Calculated properties

We ran diffusion Monte Carlo on cohesion (with LDA's fixed nodes, against r2SCAN) on Be2PN3 [#36] and found that its DMC correction to the cohesive energy is -0.09 eV atom⁻¹.
When SrCa2BiN3 [#99] is calculated with DFT (r2SCAN), the density is 4.67 g/cm³, the E_compound − E_competing phases is 162 meV per atom, the atomisation energy per atom is 3.93 eV atom⁻¹ and the N(E_F) is 0.29 per eV per atom.
When Th2HfZr3Se6S6 [#1] is calculated with rev-vdW-DF2, the volume is 25 Å³ per atom.
We ran DFT (r2SCAN) on InMo(BO3)2 [#15] and found that its largest altermagnetic band splitting is 0.06 eV, its mean altermagnetic band splitting is 0.017 eV and its energy of the lowest non-altermagnetic order relative to the lowest altermagnetic order is 0.6 meV per magnetic atom.
When Ni3VO5 [#2] is calculated with r2SCAN+U (remark: the magnetic order is undecided), the maximum atomic magnetic moment μ_max is 1.70 μ_B, the μ_0M_s is 0.26 T and the energetic preference for ferromagnetism over the lowest-lying alternative ordering is -44 meV per magnetic atom.
When GeAs2S [#160] is calculated with rev-vdW-DF2, the enthalpy of formation is -0.1 eV atom⁻¹.
We ran G0W0 with the Wannier-Mott model (from r2SCAN) on LiBe4In4Al5Si6N20 [#7] (remark: estimated for the indirect exciton, with the direct one at 4.99 eV, and with the binding by the Wannier-Mott model) and found that its computed optical band gap (G0W0-BSE) is 4.80 eV.
When Ac2Fe2GeSi3 [#38] is calculated with DFT (r2SCAN), the computed E_g is 0.0 eV.
When NaAlTe2 [#12] is calculated with AFQMC on cohesion (with the RPA's size correction), the auxiliary-field QMC cohesive energy E_coh is 3.15 eV atom⁻¹ and the correlation share of E_coh is 37 %.
We ran DFT-PBEsol on Ti3CrCo4Si4 [#6] and found that its enthalpy of formation is -0.8 eV atom⁻¹.
When CoMn2O5 [#4] is calculated with r2SCAN+U, the computed E_g is 1.5 eV.
When LaF [#150] is calculated with DFT (r2SCAN), the net magnetization is 0.0 μB per atom.
When HfSn [#198] is calculated with DFT-PBEsol, the enthalpy of formation is -0.3 eV atom⁻¹.
When RaFe2O3(OH)2·9H2O [P-1] is calculated with r2SCAN+U+rVV10, the enthalpy of formation is -1.3 eV atom⁻¹.
When BiCuNi2O6 [#1] is calculated with r2SCAN+U+rVV10, the volume is 10 Å³ per atom.
We ran DFT (r2SCAN) on Ba3RuO5 [Pnma] and found that its density is 6.13 g/cm³, its E_compound − E_competing phases is 85 meV per atom and its atomisation energy per atom is 5.27 eV atom⁻¹.
When KMgSb [P4/nmm] is calculated with r2SCAN+rVV10, the net magnetization is 0.0 μB per atom.
When Li2C2O4·8H2O [#2] is calculated with hybrid DFT (HSE06), the computed minimum vertical gap between the valence and conduction bands is 5.34 eV.
When the (100) surface of BeB2C2 [Pmmn] is calculated with DFT (r2SCAN), the surface energy γ is 1.0 J/m2.
We ran DFT (r2SCAN) on the (101) facet of YbSc2S4 [#62] and found that its workfunction is 4.1 eV.
We ran r2SCAN+rVV10 on CuCoIn2Se5 [#63] and found that its maximum atomic magnetic moment μ_max is 1.66 μ_B, its μ_0M_s is 0.00 T, its Fermi-level spin polarization magnitude is 0.00 % and its energetic preference for ferromagnetism over the lowest-lying alternative ordering is -42 meV per magnetic atom.
When ScMo3Mn8Al6C6 [#8] is calculated with DFT (r2SCAN) (remark: the magnetic order is undecided), the net magnetization is 0.0 μB per atom.
When Ni11Ir [#164] is calculated with DFT (r2SCAN), the incompressibility is 227 GPa.
When ZrW2B6 [R-3m] is calculated with DFT (r2SCAN), the incompressibility is 298 GPa.